Simulation summary

[DFT-r2SCAN] SrCaGeO4 (Cmcm, #63): electron effective mass = 0.42 mₑ
[GFN1-xTB (tight binding)] W2S3Se (Cm), +2.4% biaxial strain in the (100) plane (remark: doubtful: it relaxed to a cell whose proportions differ from the given one's by over 8%): electron effective mass = 0.58 mₑ
[DFT-r2SCAN] tetragonal zircon BVO, biaxial ε∥ = +2.4%, (001) plane: electron effective mass = 1.51 mₑ
[DFT-r2SCAN] InSbF6 (C2/m, #12), uniaxial strain ε = +3% along [100] (remark: doubtful): electron effective mass = 0.58 mₑ
[mBJ] fluorite calcium fluoride, uniaxial strain ε = +1% along [111]: electron effective mass = 3.27 mₑ
[rev-vdW-DF2] In4SnSe4 (Pa-3, #205): electron effective mass = 0.10 mₑ
[DFT-r2SCAN] BaAs3 (P2_1/c, #14) (remark: doubtful): electron effective mass = 0.63 mₑ
[optB88-vdW] antifluorite dimagnesium carbide, biaxial ε∥ = -2.25%, (001) plane: electron effective mass = 0.26 mₑ
[DFT (LDA)] Se (selenium) (C222_1, #20), uniaxial strain ε = -3% along [010] (remark: doubtful: it relaxed to a cell whose proportions differ from the given one's by over 8%): electron effective mass = 0.91 mₑ
[HSE06+D3] CH4N2Se (P-42_1m, #113), biaxial ε∥ = +1%, (001) plane: electron effective mass = 1.87 mₑ
[DFT-r2SCAN] perovskite KTO, biaxial ε∥ = -0.5%, (110) plane: electron effective mass = 0.41 mₑ [experiment: unstrained KTaO3 (perovskite, Pm-3m): electron mass 0.8 m_e (density-of-states, Seebeck coefficient)]
[DFT-r2SCAN] GaLuO3 (R3m, #160), at the lattice parameters of GaInO3: electron effective mass = 0.28 mₑ
[LAK] KNbO3 (potassium niobate) (Pm-3m, #221), external pressure of 12 GPa: electron effective mass = 0.42 mₑ
[r²SCAN+D3(BJ)] COTe (R3m, #160): electron effective mass = 1.08 mₑ
[rVV10] CAl4Cl6O (R3m): electron effective mass = 1.58 mₑ
[AK13] Cd4ZnO5 (R3m): electron effective mass = 0.20 mₑ
[HSE06+D3(BJ)] C8H6Cl4 (P-1, #2) (remark: doubtful): electron effective mass = 2.35 mₑ
[HSE06+D3] C8H4N2O2 (P2_1/c, #14) (remark: doubtful): electron effective mass = 2.80 mₑ
[DFT-PBEsol] Na3CrBr6 (P-31c, #163): electron effective mass = 4.42 mₑ
[DFT (LDA)] GaAlN2 (Cm): electron effective mass = 0.25 mₑ
[DFT-PBEsol] BaAl2GeO6 (R-3, #148): electron effective mass = 0.48 mₑ
[DFT-HSE06] Sr5N2Se2 (C2/m), -3% biaxial strain in the (001) plane: electron effective mass = 0.28 mₑ
[vdW-DF-cx] Cd4SnO5 (I4, #79): electron effective mass = 0.68 mₑ
[WC] Li5PO (P4/mmm): electron effective mass = 0.47 mₑ